{"compound": "a-In–Ga–Zn–O with cation ratio In:Ga:Zn = 4:1:1", "system": "Ga atom (bonded to 4 O; to 5 O without the defect; 3.01 Å from the defect) at interstitial H (charge -1; as H on metal; nearest metals In at 1.8 Å, In at 2.1 Å, Zn at 2.2 Å, Zn at 2.8 Å and Ga at 3.0 Å)", "method": "r2SCAN", "remark": "not checked against measurements; a learned potential made the glass; the structure isn't a minimum in HSE06; usually not the lowest form at this charge; without the cell's charged background, about 0.2 eV higher per unit of positive charge; with the core hole its sign may differ", "initial-state Ga 1s binding-energy shift (relative to its element's mean in the defect-free film) [eV]": 0.33, "initial-state Ga 1s binding-energy shift (relative to the same atom without the defect) [eV]": 0.08}
{"compound": "W(CH₃NCH₂)(N(CH₃)₂) adsorbed on the W(110) surface", "method": "rev-vdW-DF2", "shortest bond from adsorbate W to surface W [Å]": 2.47, "shortest bond from adsorbate C to surface W [Å]": 2.40, "shortest bond from adsorbate H to surface W [Å]": 2.16, "shortest bond from adsorbate N to surface W [Å]": 2.15, "C-H bond length within the adsorbate [Å]": 1.14, "longest W-N bond length within the adsorbate [Å]": 2.13}
{"compound": "bare tetragonal SrTiO3(001), TiO2-ended", "system": "etch step CH3Cl(g) → CH3 (on 1 O) + Cl (on 1 Ti) (CH3Cl breaking its C-Cl bond), 1.21 nm² cell", "method": "r²SCAN+rVV10", "zero-point correction to the activation barrier (from the adsorbed state) [eV]": -0.01, "zero-point correction to the transition-state energy (relative to the separated reactants) [eV]": 0.03, "zero-point correction to the adsorption energy before reaction [eV]": 0.04, "zero-point correction to the reaction energy (from the separated reactants to the product) [eV]": 0.05}
{"compound": "low-density amorphous InGaZnO₄ (4.75 g/cm³)", "system": "Zn atom (bonded to 4 O at 1.89 to 2.05 Å) (the lower in coupling of 2 such), sample 5, generated by quenching, no defect introduced", "method": "HSE06 on r²SCAN geometries", "remark": "such values missed their lab check; a learned potential made the glass", "quadrupole coupling C_Q of ⁶⁷Zn [MHz]": -24.4}
{"compound": "amorphous Si3N4 with 4.3 NH2 and 4.3 NH per nm²", "system": "tricarbonyl(trimethylenemethane)ruthenium adsorbed on a full inhibitor layer of 2,2,6,6-tetramethyl-3,5-heptanedione (enol) (bound by Hthd + NH2* → C11H19O2* + NH3; 1.7 per nm²), 1.16 nm² cell", "method": "rev-vdW-DF2//r²SCAN+rVV10", "remark": "not checked against measurements; one patch of a glass that a learned potential made; the slab has a lower form", "molecular adsorption energy (negative if bound) [eV]": -0.45}
{"compound": "the gas-phase dissociative electron attachment e⁻ + phenol → OPh + H⁻", "method": "PBE0-D3(BJ)//ωB97X-D3(BJ)", "remark": "not checked against measurements", "thermochemical threshold energy at 0 K [eV]": 2.97}
{"compound": "bare Ru(0001)", "system": "reaction Hf(NEtMe)4 → Hf(NEtMe)3* + NEtMe* (Hf(NEtMe)4 = tetrakis(ethylmethylamido)hafnium) at a full inhibitor layer of pyridine (bound by pyridine → pyridine*; 2.5 per nm²), 1.57 nm² cell, gas at 10 Pa", "method": "transition-state theory on r²SCAN+rVV10", "remark": "not checked against measurements; an unconfirmed saddle; the inhibitors move aside, over an unknown barrier; the product can fall back, so it assumes a further step that takes 1 s; with estimated vibrations", "log10 of the net rate per site in s⁻¹, ignoring competing reactions (150 °C)": -9.3, "log10 of the net rate per site in s⁻¹, ignoring competing reactions (250 °C)": -11.0, "log10 of the net rate per site in s⁻¹, ignoring competing reactions (350 °C)": -12.4}
{"compound": "amorphous SiOₓ with x = 1.5 (modelled as Si44O66)", "system": "reaction Si-Si + NH3 → Si-NH2 + H-Si of one molecule with one Si-Si bond, at one 2.36 Å bond picked for a low product, with the attacked Si bonded to 2 O and 2 Si, and the leaving Si to 2 O and 2 Si at angles of 97°, 115° and 117° to the bond", "method": "r²SCAN on r²SCAN+rVV10 geometries", "remark": "not checked against measurements; the glass is a bond-switching model", "energy of the molecule beside the bond before it reacts (relative to the free gas and the empty glass) [eV]": -0.45}